DFT results

Task: estimate the rev-vdW-DF2 result for the H adatom on Ru(0001) (1.7 H atoms/nm², most stable site).
Answer: largest displacement of a host atom 0.02 Å and strain energy of the host lattice 0.01 eV

Q: What does rev-vdW-DF2 give for the activated complex for oxygen diffusion into the (111) face of rhodium (1.8 O atoms/nm², between its most stable site on the surface and that up to 2.15 Å deep)?
A: The largest displacement of a host atom is 0.98 Å and the strain energy of the host lattice is 1.78 eV.